At the r2SCAN level, neutral V_Sb (next to 1 Se and 5 Te) in a sheet of Sb6SeTe8 (30-atom cell) shows a work function φ of 4.78 eV.

According to TM, the (110) surface plane of cubic Zn2AgPd (Fm-3m) (8.7 Å film) has a work function φ of 4.73 eV.

According to mBEEF, the (100) surface plane of tetragonal AlCuNi2 (I4/mmm) (3.7 Å film) has a work function φ of 4.73 eV.

According to HSE06, the (110) surface of TaPdZn2 (P4/mmm) (4.1 Å film) (remark: doubtful: the k-mesh, or the interpolation on it, may be too coarse) has a work function φ of 4.26 eV.

According to r2SCAN, the (110) surface of Zr2PdAl (P4/mmm) (6.4 Å film) has a work function φ of 3.90 eV.

At the PBEsol level, a film, in (11-20) orientation, of Hg2La (about 8 Å thick, with Ga for the outermost Hg) shows a work function φ of 3.83 eV.

According to rev-vdW-DF2, a film, in (110) orientation, of GaInYLa (about 8 Å thick) has a work function φ of 3.63 eV.

According to PBEsol, the (110) surface of Fr2Pd3Te4 (Fmmm) (8.9 Å film) has a work function φ of 3.51 eV.

According to r2SCAN, the (110) surface plane of tetragonal Cu3Ag7 (P4/mmm) (4.0 Å film) has a work function φ of 4.44 eV.

According to r2SCAN, the (010) surface of Zr4BTe4 (C2/m) (7.5 Å film) has a work function φ of 4.13 eV.

At the r2SCAN level, the (101) surface plane of tetragonal Co5Hf4Y (P4/mmm) (9.2 Å film) shows a work function φ of 3.71 eV.

At the PBEsol level, the (110) surface plane of monoclinic In5Ag12Au2 (C2/m) (13.3 Å film) shows a work function φ of 4.35 eV.